Calculated properties

LiNbO3-type MgO3Si was studied in DFT-PBEsol, where its lattice constant a equals 4.846 Å, its lattice constant c equals 12.42 Å, its density equals 3.960 g/cm³, its mean distance to the nearest neighbour equals 1.811 Å, its shortest distance from Si to its first shell of neighbours equals 1.763 Å and its longest distance from Si to its first shell of neighbours equals 1.857 Å. Measurements on MgO3Si (phase not stated) find a density of 3.192 g/cm³ (298 K).
Within DFT-PBEsol, Ge5Si7 (Cm) is found to have a lattice constant a of 20.33 Å, a lattice constant b of 3.919 Å, a lattice constant c of 6.777 Å, a density of 3.651 g/cm³, a mean distance to the nearest neighbour of 2.377 Å and a β of the conventional cell of 109.5 °.
PdPt3Si4 (Amm2) (+1% uniaxial strain along [010]) was studied in DFT-PBEsol, where its lattice constant a equals 3.386 Å, its lattice constant b equals 6.827 Å, its lattice constant c equals 9.887 Å, its density equals 11.68 g/cm³, its mean distance to the nearest neighbour equals 2.429 Å and its shortest distance from Pd to its first shell of neighbours equals 2.436 Å.
Br2Cl3F3 (Cm) (under uniaxial strain of -1.2% in the [010] direction) was studied in PBE+D3(BJ), where its lattice constant a equals 8.553 Å, its lattice constant b equals 6.217 Å, its lattice constant c equals 6.562 Å, its density equals 3.082 g/cm³, its mean distance to the nearest neighbour equals 2.053 Å and its shortest distance from Br to its first shell of neighbours equals 1.917 Å.
As2BSc (Cm) was studied in DFT-PBE, where its lattice constant a equals 15.41 Å, its lattice constant b equals 3.452 Å, its lattice constant c equals 8.264 Å, its density equals 4.872 g/cm³, its mean distance to the nearest neighbour equals 2.241 Å and its β of the conventional cell equals 106.9 °.
Within DFT-PBE, LaSi3V (P63/mmc) is found to have a lattice constant a of 6.095 Å and a lattice constant c of 5.592 Å.
ordered Ba0.5Ca0.5NbO3 (P4/mmm) was studied in DFT-PBEsol, where its lattice constant a equals 4.033 Å, its lattice constant c equals 8.055 Å, its density equals 5.821 g/cm³ and its mean distance to the nearest neighbour equals 2.166 Å.
Within PBE+U, Rb4Co2O5 (C2/c) is found to have a lattice constant a of 7.051 Å, a lattice constant b of 17.64 Å, a lattice constant c of 7.420 Å and a β of the conventional cell of 104.3 °.
Within DFT-PBEsol, O3PbV (P4mm) (ferromagnetic) is found to have a lattice constant a of 3.751 Å, a lattice constant c of 4.721 Å, a density of 7.654 g/cm³ and a mean distance to the nearest neighbour of 1.931 Å. In the lab, O3PbV (tetragonal, P4mm) shows a = 3.8, c = 4.67 Å.
La2LuO6Y (Pm) (+0.8% equibiaxial strain in (100)) was studied in DFT-PBE, where its lattice constant a equals 5.909 Å, its lattice constant b equals 3.814 Å, its lattice constant c equals 6.705 Å, its density equals 7.008 g/cm³, its mean distance to the nearest neighbour equals 2.282 Å and its shortest distance from Lu to its first shell of neighbours equals 2.208 Å.
Within DFT-PBE, Ge2NiPd (P21/c) (+1.5% equibiaxial strain in (001)) is found to have a lattice constant a of 7.160 Å, a lattice constant b of 5.690 Å, a lattice constant c of 7.047 Å, a density of 8.346 g/cm³, a mean distance to the nearest neighbour of 2.446 Å and a shortest distance from Ni to its first shell of neighbours of 2.413 Å.
HfTaGeO6 (Imm2) was studied in DFT-r2SCAN, where its lattice constant a equals 3.518 Å, its lattice constant b equals 4.988 Å, its lattice constant c equals 10.49 Å, its density equals 9.528 g/cm³, its mean distance to the nearest neighbour equals 2.097 Å and its shortest distance from O to its first shell of neighbours equals 2.044 Å.